Computed values

Task: estimate the HSE06+D3 result for AgSbS$_{2}$ (space group Pnma).
Answer: magnetization M 0.00 μ_B/atom

Q: What does hybrid DFT (HSE06) give for Ga$_{3}$O$_{3}$(AsO$_{4}$) (space group R3m)?
A: The computed bandgap energy is 4.64 eV.